- LaBr2Cl (P21/m, No. 11): r2SCAN+rVV10 incompressibility 35 GPa
- ordered Ge0.2Si0.8C (I-4, No. 82): DFT (r2SCAN) volumetric mass density 3.83 g cm⁻³, formation energy ΔE_cp relative to the most competing phases 75 meV per atom, E_coh 6.23 eV per atom
- CaNiSi (Pnma, No. 62): DFT-PBEsol magnetization M 0.00 μB/atom
- KMoO3F (P21/m): DD-r2SCANH with spin-orbit coupling theoretical band-gap energy 6.48 eV